Calculated properties

Within PBEsol ΔSCF on r²SCAN+rVV10 geometries, a surface Hf atom (bonded to 6 O, and to N of the adsorbate; 1.3 Å below the adsorbate-free surface's top heavy atom) beside intact adsorbed pyridine on clean m-HfO2(-111) (0.76 nm⁻² coverage) (remark: its lab check passed, but had no case like this; its calibration, in a metal, may not carry over; less sure for a transition metal in a compound) is found to have a Hf 4f7/2 core-electron binding energy (CEBE) from the adsorbate-free substrate's vacuum level on a scale anchored to one measured line of 21.26 eV.